Simulation summary

monoclinic Mn2 Pt8 Zn1 (C2/m)
functional: DFT-r2SCAN
net magnetization: 0.00 Bohr magnetons per atom